r2SCAN+D3(BJ) predicts that Pt2Se3Te in P2/m (+1% biaxial strain in the (001) plane) (remark: doubtful) has a density of states within about 0.4 eV of the Fermi level of 0.242 states/eV per atom. DFT-r2SCAN predicts that CoMnNi2 in Pmmm has a density of states within about 0.4 eV of the Fermi level of 0.874 states/eV per atom and a largest spin moment on one atom of 3.371 μB.